| Formula | Space group | Method | Result |
|---|---|---|---|
| TiCoYI7 | P-1 | r2SCAN+U+rVV10 | density ρ 4.76 g/cc; E_hull (compound itself excluded from the hull) 63 meV atom⁻¹ |
| Cu5Se3 | P-3m1 | r2SCAN+rVV10 | density ρ 6.72 g/cc; E_hull (compound itself excluded from the hull) 59 meV atom⁻¹; E_coh 3.71 eV/atom; DOS(EF) 0.51 per eV per atom |